Simulation summary

crystal & case & theory & remark & average energy of the next-to-lowest minority-spin V d band within the conduction band, from the valence band edge [eV] & E_min − E_VBM of the second-lowest minority-spin V d level in the conduction band [eV] & highest energy of the second-lowest minority-spin vanadium d level in the conduction band above the valence-band top [eV] & electron occupancy of the next-to-lowest minority-spin V d level lying in the conduction band [%] & V weight of the second-lowest minority-spin V d state in the conduction band [%] \\
\hline
P-3m1 HfS₂ doped with 1.7×10^21 cm^-3 V on Hf sites (11.1% substitution) & layered crystal in bulk form, neutral dopant superlattice, r2SCAN+rVV10 cell parameters of the undoped host, SOC excluded & HSE06 on r2SCAN+rVV10 geometries & not checked against measurements & 2.66 & 2.63 & 2.75 & 0.0 & 39 \\
monoclinic β-Ga₂O₃ (C2/m) with 1.67% of the Ga atoms replaced by V (6.3×10²⁰ cm⁻³) & neutral dopant in a periodic supercell, site coordinated by 6 O, undoped r2SCAN lattice parameters, without SOC & r2SCAN & not checked against measurements & 5.71 & 5.37 & 6.80 & 0.0 & 53 \\